1. ScGa<sub>2</sub>BN<sub>4</sub> [Pm, no. 6]: GLLB-SC average electron effective mass 0.27 m0
2. ZrSn<sub>2</sub>PtSe<sub>8</sub> [C2/m, no. 12]: r2SCAN (remark: doubtful) average electron effective mass 0.32 m0
3. Cs<sub>4</sub>WTeO<sub>6</sub> [P3, no. 143], +6.75% shear strain between [1-100] and [11-20]: LDA (remark: doubtful) average electron effective mass 3.37 m0
4. Sn<sub>5</sub>MgO<sub>6</sub> [P4mm, no. 99], +0.75% biaxial strain in the (001) plane: r2SCAN+D3(BJ) average electron effective mass 0.37 m0